Na3LaO3 (Pm-3m), temperature: 300, carriers: electrons, doping: 19
functional: AMSET in r2SCAN with spin-orbit coupling
AMSET electron drift mobility at T = 300 K: 61 cm²/Vs
AMSET thermopower at n = 10¹⁹ cm⁻³ and T = 300 K: -157 uV/K
peak n-type thermoelectric power factor S²σ at 300 K from AMSET: 3.2 μW/(cm K²)